First-principles data

According to LAK with a full core hole on r2SCAN geometries, an O atom (neighbours Ga at 1.83 Å (which has 4 O), Zn at 1.91 Å (4 O), Zn at 1.94 Å (4 O)) in amorphous Ga-Zn oxide (Ga:Zn = 1:5) (defect-free, quenched sample 5, 1 eV broadening, energy scale calibrated to ZnO's measured peak) (remark: not checked against measurements; a learned potential made the glass) has a peak cross-section of the O K-edge absorption (1st of 3 peaks) of 0.80 Mb, a peak cross-section of the O K-edge absorption (2nd of 3 peaks) of 0.96 Mb and a peak cross-section of the O K-edge absorption (3rd of 3 peaks) of 0.51 Mb.
At the r2SCAN with a full core hole level, an O atom (neighbours In at 2.15 Å (which has 6 O), In at 2.15 Å (5 O), Zn at 2.19 Å (4 O), In at 2.20 Å (5 O)) in amorphous ternary oxide containing indium and zinc in a mole ratio of 1 to 1 (pristine, quenched model 6, 1 eV broadening, energies calibrated against the measured ZnO peak) (remark: not checked against measurements; a learned potential made the glass) shows a peak cross-section of the O K-edge absorption (1st of 2 peaks) of 0.74 Mb and a peak cross-section of the O K-edge absorption (2nd of 2 peaks) of 0.89 Mb.
At the r2SCAN with a full core hole level, an O atom (neighbours In at 2.18 Å (which has 6 O), In at 2.18 Å (5 O), In at 2.19 Å (6 O), In at 2.30 Å (6 O)) in amorphous In-Zn oxide (In:Zn = 2:1) (defect-free, quenched sample 1, 1 eV broadening, energy scale calibrated to ZnO's measured peak) (remark: not checked against measurements; a learned potential made the glass) shows a peak cross-section of the O K-edge absorption (1st of 2 peaks) of 1.49 Mb and a peak cross-section of the O K-edge absorption (2nd of 2 peaks) of 0.63 Mb.
According to LAK with a full core hole on r2SCAN geometries, an O atom (neighbours Ga at 1.85 Å (which has 4 O), Ga at 1.94 Å (4 O), In at 2.14 Å (5 O)) in amorphous oxide with a metal composition of In:Ga:Zn = 1:4:1 (pristine, quenched model 6, 1 eV broadening, energies calibrated against the measured ZnO peak) (remark: not checked against measurements; a learned potential made the glass) has a peak cross-section of the O K-edge absorption (1st of 3 peaks) of 1.14 Mb, a peak cross-section of the O K-edge absorption (2nd of 3 peaks) of 0.95 Mb and a peak cross-section of the O K-edge absorption (3rd of 3 peaks) of 0.38 Mb.
At the r2SCAN with half a core hole level, an O atom (neighbours Ga at 1.80 Å (which has 4 O), Ga at 1.89 Å (4 O), Zn at 1.98 Å (4 O)) in amorphous ternary oxide containing gallium and zinc in a mole ratio of 1 to 2 (pristine, quenched model 3, 1 eV broadening, energies calibrated against the measured ZnO peak) (remark: not checked against measurements; a learned potential made the glass) shows a peak cross-section of the O K-edge absorption (1st of 2 peaks) of 1.51 Mb and a peak cross-section of the O K-edge absorption (2nd of 2 peaks) of 0.49 Mb.
At the r2SCAN with a full core hole level, an O atom (neighbours Zn at 1.94 Å (which has 4 O), Zn at 2.02 Å (4 O), Zn at 2.10 Å (4 O), In at 2.11 Å (5 O)) in amorphous In-Zn oxide (In:Zn = 1:5) (defect-free, quenched sample 3, 1 eV broadening, energy scale calibrated to ZnO's measured peak) (remark: not checked against measurements; a learned potential made the glass) shows a peak cross-section of the O K-edge absorption (1st of 4 peaks) of 0.70 Mb, a peak cross-section of the O K-edge absorption (2nd of 4 peaks) of 0.77 Mb, a peak cross-section of the O K-edge absorption (3rd of 4 peaks) of 0.93 Mb and a peak cross-section of the O K-edge absorption (4th of 4 peaks) of 0.94 Mb.
According to LAK with a full core hole on r2SCAN geometries, an O atom (neighbours Ga at 1.83 Å (which has 4 O), Ga at 1.85 Å (4 O), Zn at 1.96 Å (4 O)) in amorphous ternary oxide containing gallium and zinc in a mole ratio of 2 to 1 (pristine, quenched model 8, 1 eV broadening, energies calibrated against the measured ZnO peak) (remark: not checked against measurements; a learned potential made the glass) has a peak cross-section of the O K-edge absorption (the only peak) of 1.07 Mb.
At the r2SCAN with half a core hole level, an O atom (neighbours Ga at 1.92 Å (which has 5 O), In at 2.09 Å (5 O), In at 2.18 Å (6 O)) in amorphous ternary oxide containing indium and gallium in a mole ratio of 2 to 1 (pristine, quenched model 4, 1 eV broadening, energies calibrated against the measured ZnO peak) (remark: not checked against measurements; a learned potential made the glass) shows a peak cross-section of the O K-edge absorption (1st of 2 peaks) of 0.78 Mb and a peak cross-section of the O K-edge absorption (2nd of 2 peaks) of 1.26 Mb.
According to LAK with a full core hole on r2SCAN geometries, an O atom (neighbours Ga at 1.88 Å (which has 4 O), Ga at 1.90 Å (4 O), Ga at 1.91 Å (4 O); 2.08 Å from the defect) at an O vacancy (charge +2; the missing O was bonded to 3 Ga; nearest metals Ga at 2.0 Å, Ga at 2.1 Å, Ga at 2.2 Å, In at 3.2 Å and Ga at 3.7 Å) in amorphous ternary oxide containing indium and gallium in a mole ratio of 1 to 2 (broadening of 1 eV, energy axis shifted so the ZnO peak matches experiment) (remark: not checked against measurements; a learned potential made the glass; includes a lasting rearrangement of the glass) has a peak cross-section of the O K-edge absorption (1st of 3 peaks) of 1.16 Mb, a peak cross-section of the O K-edge absorption (2nd of 3 peaks) of 1.06 Mb and a peak cross-section of the O K-edge absorption (3rd of 3 peaks) of 0.43 Mb.
At the r2SCAN with a full core hole level, an O atom (neighbours Ga at 1.84 Å (which has 4 O), Ga at 1.87 Å (4 O), In at 2.15 Å (5 O)) in amorphous oxide with a metal composition of In:Ga:Zn = 1:3:2 (pristine, quenched model 6, 1 eV broadening, energies calibrated against the measured ZnO peak) (remark: not checked against measurements; a learned potential made the glass) shows a peak cross-section of the O K-edge absorption (1st of 2 peaks) of 1.18 Mb and a peak cross-section of the O K-edge absorption (2nd of 2 peaks) of 1.07 Mb.
At the r2SCAN with a full core hole level, an O atom (neighbours Zn at 1.84 Å (which has 3 O), Ga at 1.86 Å (4 O), Zn at 2.00 Å (4 O)) in low-density a-InGaZnO₄ model with ρ = 4.75 g·cm⁻³ (pristine, quenched model 8, 1 eV broadening, energies calibrated against the measured ZnO peak) (remark: not checked against measurements; a learned potential made the glass) shows a peak cross-section of the O K-edge absorption (1st of 4 peaks) of 1.00 Mb, a peak cross-section of the O K-edge absorption (2nd of 4 peaks) of 0.80 Mb, a peak cross-section of the O K-edge absorption (3rd of 4 peaks) of 0.39 Mb and a peak cross-section of the O K-edge absorption (4th of 4 peaks) of 0.40 Mb.
According to r2SCAN with half a core hole, an O atom (of a hydroxyl; neighbours Zn at 2.01 Å (which has 4 O), Zn at 2.02 Å (4 O), Zn at 2.04 Å (4 O); H at 0.979 Å; 0.98 Å from the defect) at interstitial H (charge +1; as a hydroxyl; nearest metals Zn at 2.5 Å, Zn at 2.5 Å, In at 2.7 Å, Zn at 2.7 Å and In at 3.0 Å) in amorphous In-Ga-Zn oxide (In:Ga:Zn = 2:1:3) (1 eV broadening, energy scale calibrated to ZnO's measured peak) (remark: not checked against measurements; a learned potential made the glass) has a peak cross-section of the O K-edge absorption (1st of 2 peaks) of 1.74 Mb and a peak cross-section of the O K-edge absorption (2nd of 2 peaks) of 0.85 Mb.
According to r2SCAN with half a core hole, an O atom (neighbours Zn at 2.00 Å (which has 4 O), Zn at 2.08 Å (6 O), In at 2.11 Å (5 O), In at 2.16 Å (5 O); 2.46 Å from the defect) at an O vacancy (charge +2; the missing O was bonded to 2 In and 1 Zn; nearest metals In at 2.3 Å, Zn at 2.6 Å, Zn at 2.8 Å, In at 2.9 Å and Zn at 3.2 Å) in amorphous In-Ga-Zn oxide (In:Ga:Zn = 2:1:2) (1 eV broadening, energy scale calibrated to ZnO's measured peak) (remark: not checked against measurements; a learned potential made the glass) has a peak cross-section of the O K-edge absorption (1st of 2 peaks) of 1.09 Mb and a peak cross-section of the O K-edge absorption (2nd of 2 peaks) of 0.86 Mb.
At the r2SCAN with half a core hole level, the mean spectrum of 56 random O atoms in amorphous ternary oxide containing indium and zinc in a mole ratio of 1 to 2 (pristine, broadened by 1 eV, energies aligned to the experimental peak of ZnO) (remark: not checked against measurements; a learned potential made the glass) shows a peak cross-section of the O K-edge absorption (1st of 2 peaks) of 0.95 Mb and a peak cross-section of the O K-edge absorption (2nd of 2 peaks) of 0.92 Mb.
At the LAK with a full core hole on r2SCAN geometries level, an O atom (neighbours Ga at 1.86 Å (which has 4 O), In at 2.06 Å (4 O), In at 2.18 Å (6 O)) in amorphous oxide with a metal composition of In:Ga:Zn = 3:1:1 (pristine, quenched model 5, 1 eV broadening, energies calibrated against the measured ZnO peak) (remark: not checked against measurements; a learned potential made the glass) shows a peak cross-section of the O K-edge absorption (1st of 3 peaks) of 1.01 Mb, a peak cross-section of the O K-edge absorption (2nd of 3 peaks) of 0.87 Mb and a peak cross-section of the O K-edge absorption (3rd of 3 peaks) of 0.53 Mb.
At the r2SCAN with a full core hole level, an O atom (neighbours Ga at 1.86 Å (which has 5 O), In at 2.09 Å (5 O), In at 2.19 Å (6 O)) in amorphous ternary oxide containing indium and gallium in a mole ratio of 1 to 1 (pristine, quenched model 5, 1 eV broadening, energies calibrated against the measured ZnO peak) (remark: not checked against measurements; a learned potential made the glass) shows a peak cross-section of the O K-edge absorption (1st of 3 peaks) of 0.88 Mb, a peak cross-section of the O K-edge absorption (2nd of 3 peaks) of 0.73 Mb and a peak cross-section of the O K-edge absorption (3rd of 3 peaks) of 0.80 Mb.